Compound	Symmetry	System	Theory	Result	observed
zincblende InAs	F-43m	-	r²SCAN	shear modulus 29 GPa; Young's modulus 74 GPa	shear modulus = 28 GPa, Young's modulus = 74 GPa
Na2Cd(SO4)2	C2/c	(001) surface	r2SCAN+rVV10	semilocal electron affinity 2.29 eV; semilocal ionisation energy 7.13 eV	-